First-principles data

W-Mo-Pt compound WMo8Pt3 (P2/m, No. 10), neutral missing Pt atom (VPt) (next to 12 Mo), relative to the pure elements, supercell of 24 atoms | r2SCAN | E_f: 4.11 eV
KAgCl3 (potassium silver chloride) (C2/c, No. 15), neutral native Ag interstitial (Ag_i), relative to the pure elements, supercell of 30 atoms | TM (remark: doubtful: it includes the strain energy of another functional's geometry) | E_f: -0.10 eV
Sc2AgSi2 (scandium silver silicide) (P4/mbm, No. 127), neutral Sc-on-Ag antisite defect (ScAg), relative to the pure elements, supercell of 30 atoms | PBEsol | E_f: -0.06 eV
Hf-Pd-Al compound Hf3Pd2Al7 (C2/m, No. 12), neutral missing Hf atom (VHf) (16-fold site), relative to the pure elements, supercell of 36 atoms | OFR2 (remark: doubtful: it includes the strain energy of another functional's geometry) | E_f: 3.37 eV
Hf-V-Al compound HfVAl2 (P4/mmm, No. 123), neutral missing vanadium atom (Va_V), relative to the pure elements, supercell of 32 atoms | vdW-DF-C09 (remark: doubtful: it includes the strain energy of another functional's geometry) | E_f: 0.96 eV
Co2PtNi (P4/mmm), neutral Co-on-Pt antisite, 32-atom cell, from the pure elements | GAM (remark: doubtful: it includes the strain energy of another functional's geometry) | E_f: 0.24 eV
Mg-In compound MgIn2 (I4/mmm, No. 139), neutral missing In atom (VIn), supercell of 27 atoms, under magnesium-rich conditions | PET-OMat-S (machine-learned potential) | E_f: 0.36 eV
Ba-Mg-Al compound Ba2Mg3Al (R-3m, No. 166), neutral missing Al atom (VAl), relative to the pure elements, supercell of 24 atoms | LDA (remark: doubtful: it includes the strain energy of another functional's geometry) | E_f: 1.24 eV
Ba2MgSeO6 (Fm-3m, No. 225), neutral H in an interstitial position (H_i), relative to the pure elements, supercell of 40 atoms | r2SCAN+D3(BJ) | E_f: 0.43 eV
Cr3HfTi2N6 (chromium hafnium titanium nitride) (P3m1, No. 156), neutral missing N atom (VN) (site 4 of 6), relative to the pure elements, supercell of 48 atoms | SevenNet-l3i5 (machine-learned potential) | E_f: 1.28 eV
GaAl7P7As (Cm), neutral Li interstitial, 32-atom cell, from the pure elements | optB88-vdW (remark: doubtful: it includes the strain energy of another functional's geometry) | E_f: 0.50 eV
Cs2PdTeO6 (P-3m1, No. 164), neutral Kr in an interstitial position (Kr_i), relative to the pure elements, supercell of 30 atoms | PET-OMat-S (machine-learned potential) | E_f: 1.97 eV